First-principles data

Calculations on the point defect Br(I) in a sheet of I₂S₂Zr (substitution level 1/12) with r2SCAN+D3(BJ) yield an E_vac − E_CBM of 4.58 eV. With TM, we obtain for the (0 1 0) surface of HgI₂Pb₂S₂ (No. 12) (11.1 Å thick layer) an E_vac − E_CBM of 3.49 eV.